First-principles data

crystal	symmetry	system	functional	theoretical Eg [eV]
Na₂TaNbO₆	#146	(0001) in-plane biaxial strain of -1.5%	DFT (PBE)	4.31
BaSrZr₂O₆	#38	(001) in-plane biaxial strain of -1%	DFT (PBEsol)	3.20